Computed values

[LDA] Hf3FeCu (Fmmm): N(E) within ~0.2 eV of E_F = 0.894 states/eV per atom
[HISS] Se (Pm3̄m): N(E) within ~0.2 eV of E_F = 0.423 states/eV per atom, mean Fermi speed = 18.34 10⁵ m/s
[r²SCAN] Co₂NiSn (P4/mmm), on the lattice of Co2NiGa: N(E) within ~0.2 eV of E_F = 0.809 states/eV per atom, mean Fermi speed = 2.916 10⁵ m/s, spin polarisation in the vicinity of the Fermi level = -49.71 %, largest single-site spin moment (m_max) = 1.443 μ_B
[HISS] NiNb (Pm3̄m): N(E) within ~0.2 eV of E_F = 1.238 states/eV per atom, mean Fermi speed = 3.596 10⁵ m/s
[SCAN] In (Im3̄m): N(E) within ~0.2 eV of E_F = 0.443 states/eV per atom, mean Fermi speed = 15.68 10⁵ m/s
[WC] Y₄Sb₃Se (Pmm2): N(E) within ~0.2 eV of E_F = 0.361 states/eV per atom
[r²SCAN] Rh2TiGe (Fm-3m): N(E) within ~0.2 eV of E_F = 1.220 states/eV per atom, mean Fermi speed = 1.820 10⁵ m/s
[LDA] YWO₄ (Cmmm): N(E) within ~0.2 eV of E_F = 0.422 states/eV per atom
[r²SCAN] NbWCN (P3m1), at 3 GPa: N(E) within ~0.2 eV of E_F = 0.431 states/eV per atom
[OFR2] Zr2SiGe3 (C2), on the lattice of Ti2SiGe3: N(E) within ~0.2 eV of E_F = 0.293 states/eV per atom
[r²SCAN] NbW₃Mo (Fmm2), +3% uniaxial strain along [010]: N(E) within ~0.2 eV of E_F = 0.426 states/eV per atom, uniaxial normal stress (compression negative) = 8.679 GPa
[HSE06] Zr₂Mo₂CN₃ (Imm2): N(E) within ~0.2 eV of E_F = 0.261 states/eV per atom
[r²SCAN] La4SnAsTe2 (P2/m), on the lattice of La4GeAsTe2: N(E) within ~0.2 eV of E_F = 0.323 states/eV per atom
[LDA] ZrMoSi (I4/mmm): N(E) within ~0.2 eV of E_F = 0.566 states/eV per atom
[PBEsol] TaPtGe (P2₁/m): N(E) within ~0.2 eV of E_F = 0.372 states/eV per atom, VRH shear modulus G = 76.06 GPa, Hill-averaged Young's modulus = 202.5 GPa, polycrystalline Poisson's ratio ν (Hill average) = 0.331, longitudinal acoustic velocity (polycrystalline average) = 4.393 km/s, polycrystalline shear wave velocity = 2.209 km/s
[PBEsol] Ca8Co (Fm-3m), +0.75% uniaxial strain along [110] (remark: doubtful): N(E) within ~0.2 eV of E_F = 0.783 states/eV per atom
[LDA] PbZn₂Se₂Te (Immm): N(E) within ~0.2 eV of E_F = 0.221 states/eV per atom
[PBEsol] Ni₅Si (Cmmm): N(E) within ~0.2 eV of E_F = 1.194 states/eV per atom, spin polarisation in the vicinity of the Fermi level = -19.57 %, largest single-site spin moment (m_max) = 0.134 μ_B
[MS0] Ga₃BNAs₃ (Cm): N(E) within ~0.2 eV of E_F = 0.060 states/eV per atom
[SOGGA11] HfNbSe₂Te₂ (C2/m), -1% biaxial strain in the (100) plane: N(E) within ~0.2 eV of E_F = 0.477 states/eV per atom
[PBEsol] Y₃SiN (Cmcm), +0.5% biaxial strain in the (001) plane: N(E) within ~0.2 eV of E_F = 0.912 states/eV per atom, strain energy per atom = 0.367 meV/atom, mean in-plane normal stress in the tension-positive convention = 0.776 GPa
[LAK] Fe₂CoAl₂Ga₂ (Fmmm), -4.5% biaxial strain in the (001) plane: N(E) within ~0.2 eV of E_F = 0.351 states/eV per atom
[r²SCAN] Ti₄N₅ (I4/m), +1.8% shear strain between [110] and [001]: N(E) within ~0.2 eV of E_F = 0.230 states/eV per atom, strain energy per atom = 1.781 meV/atom, τ_shear = 3.077 GPa
[PBEsol+D3(BJ)] Au₆CdAs (Pmm2): N(E) within ~0.2 eV of E_F = 0.277 states/eV per atom